Calculations on I substituting for Se (site 3 of 4) in 6R-TaSe2 in R3m (1 in 16) with rev-vdW-DF2 (remark: doubtful: it includes the strain energy of another functional's geometry) yield a substitutional energy of 0.08 eV.